| crystal | space group | case | method | mean radial displacement of the defect's first coordination shell (positive outward) [Å] | displacement d_max of the most displaced host atom [Å] |
|---|---|---|---|---|---|
| C5MoSi2Ti2 | R3m, no. 160 | neutral titanium-on-silicon antisite defect (site 2 of 2), 40-atom cell | r2SCAN | 0.110 | 0.135 |